First-principles data

According to r²SCAN, CaPdSi (space group P2_1/c) has an average Bader volume per Ca atom of 13.6 Å³, an average Bader volume per Pd atom of 24.6 Å³ and an average Bader volume per Si atom of 20.6 Å³.
According to r2SCAN+rVV10, Y6ZnTe3Se2 (space group C2/m) has a Te 5p orbital occupancy per atom of 4.6, a Te 5p-band center vs. E_F (occupied states) of -4.20 eV, a Se 4p orbital occupancy per atom of 4.6 and a Se 4p-band center vs. E_F (occupied states) of -4.98 eV.